Calculations on a nanosheet of Ge2MoCrTe6 (+2% in-plane uniaxial strain perpendicular to the shortest lattice vector, other dimensions fixed) with rVV10 yield a largest single-site spin moment (m_max) of 3.159 Bohr magnetons.